Computed values

According to TM, the (100) surface of BaPdP (I41md) (8.7 Å film) (remark: doubtful: it includes the strain energy of another functional's geometry) has a surface formation energy of 0.94 J/m².
At the DFT (PBEsol) level, intermetallic MnFe4PtNi4(110) surface (No. 99) (7.2 Å film) shows a surface formation energy of 2.51 J/m².
According to r2SCAN meta-GGA, intermetallic Mn3Ga2Al(010) surface (No. 65) (11.4 Å film) has a surface formation energy of 1.23 J/m².
At the MACE-MPA-0+D3(BJ) (machine-learned potential) level, the (001) surface of GdCrO3 (Pnma) (10.5 Å film) (remark: not the ground state) shows a surface formation energy of 1.99 J/m².
At the rMS-RPBEl level, the (010) surface of yttrium palladium germanide Y2PdGe (No. 38) (11.6 Å film) (remark: doubtful: it includes the strain energy of another functional's geometry) shows a surface formation energy of 1.31 J/m².
According to BEEF-vdW, Ca2NH(11-20) surface (No. 166) (7.1 Å film) (remark: doubtful: it includes the strain energy of another functional's geometry) has a surface formation energy of 1.14 J/m².
At the DFT (PBEsol) level, the (101) surface of calcium nickel silicide CaNi4Si2 (No. 140) (5.1 Å film) (remark: doubtful: the cells may differ in a second way, such as a distortion that only some of them made, so their differences needn't come from the stated change) shows a surface formation energy of 1.64 J/m².
According to PBEsol+U, Cd4ZnSeTe4(100) surface (No. 119) (9.0 Å film) (remark: doubtful: it includes the strain energy of another functional's geometry) has a surface formation energy of 0.28 J/m².